compound; symmetry; functional; energy of mixing ΔE_mix (reference states: HfNiSn and ZrNiSn, both in space group F-43m) [meV atom⁻¹]
HfNi₂Sn₂Zr; P-4m2, tetragonal; DFT (LDA); -0.048